Calculated properties

With DFT (r2SCAN), we obtain for monoclinic YMgCo$_{2}$ (P2/m) a rigidity modulus of 38 GPa and an E-modulus of 98 GPa.
With DFT (r2SCAN), we obtain for tetragonal Ti$_{8}$Co$_{2}$CuC$_{8}$ (P4/nmm) a rigidity modulus of 158 GPa and an E-modulus of 389 GPa.
With DFT (r2SCAN), we obtain for MnRhB (P-62m) an atomic volume of 11.1 Å³ per atom.
Calculations on orthorhombic In$_{4}$Si (Cmcm) with DFT (r2SCAN) yield a density of 6.38 g/cm3, a cohesive energy of 2.82 eV atom⁻¹ and a density of states at the Fermi level of 0.39 per eV per atom.
Calculations on orthorhombic Ca$_{3}$Fe$_{4}$Sn$_{12}$Sb (Ama2) with DFT (r2SCAN) yield an atomic volume of 23.3 Å³ per atom.
With DFT (r2SCAN), we obtain for tetragonal SrMn$_{2}$GaAsO$_{3}$ (I4mm) a density of 5.61 g/cm3, a decomposition energy (negative if stable) of 114 meV per atom and a cohesive energy of 4.55 eV atom⁻¹.
Calculations on Ta$_{6}$Co$_{7}$ μ phase with DFT (r2SCAN) yield a net magnetization of 0.00 μB per atom.
Calculations on Mn4Co8Ge3P (Pm-3m) with DFT (r2SCAN) yield an atomic volume of 11.3 Å³ per atom.
Calculations on cubic Pd$_{4}$H$_{3}$ (Pm$\bar{3}$m) with DFT (LDA) yield a density of 11.15 g/cm3, a decomposition energy (negative if stable) of 9 meV per atom and a density of states at the Fermi level of 0.32 per eV per atom.
With DFT (r2SCAN), we obtain for Mo3SiC2 (P-6m2) (no spin) a density of 7.99 g/cm3, a cohesive energy of 6.20 eV atom⁻¹ and a density of states at the Fermi level of 0.498 per eV per atom.
Calculations on Rb4AgAu3 (Im-3m) with DFT (r2SCAN) yield a net magnetization of 0.00 μB per atom.
Calculations on monoclinic TiMo$_{2}$N$_{4}$ (C2/m) with DFT (r2SCAN) yield a net magnetization of 0.00 μB per atom.
Calculations on hexagonal MoNi$_{3}$As$_{3}$ (P6$_{3}$mc) with r²SCAN+rVV10 yield a net magnetization of 0.00 μB per atom.
With DFT (r2SCAN), we obtain for the (100) cubic BaSO$_{4}$ surface an ionisation energy of 6.81 eV.
Calculations on orthorhombic YFe$_{2}$SiC (Cmcm) with DFT (r2SCAN) yield a B$_{0}$ of 142 GPa.
Calculations on tetragonal Zn$_{3}$InN$_{3}$ (P4$_{2}$/nmc) (no spin) with DFT (r2SCAN) yield an atomic volume of 12.8 Å³ per atom.
With r²SCAN+rVV10, we obtain for hexagonal FeScSe$_{3}$ (P$\bar{6}$m2) a density of 4.88 g/cm3, a decomposition energy (negative if stable) of 202 meV per atom, a cohesive energy of 4.42 eV atom⁻¹ and a density of states at the Fermi level of 0.24 per eV per atom.
Calculations on CoGaAl (Imma) with DFT (r2SCAN) yield a net magnetization of 0.00 μB per atom.
Calculations on TiW2Ni (P21/m) with DFT (r2SCAN) yield an atomic volume of 14.6 Å³ per atom.
Calculations on Mn7C (C2/m) with DFT (r2SCAN) yield a heat of formation of 0.01 eV atom⁻¹.
With DFT (r2SCAN), we obtain for triclinic Zn$_{4}$HfN$_{4}$ (P1) a theoretical band-gap energy of 0.91 eV.
Calculations on orthorhombic BeCN$_{2}$ (Pnma) with DFT (r2SCAN) yield a rigidity modulus of 70 GPa and an E-modulus of 173 GPa.
Calculations on orthorhombic LaScHfO$_{5}$ (Pbam) with DFT (r2SCAN) yield a heat of formation of -3.78 eV atom⁻¹.
Calculations on the (110) cubic AgGe$_{4}$As$_{3}$ surface (P$\bar{4}$3m) with DFT (r2SCAN) yield a γ$_{surf}$ of 0.45 J m-2.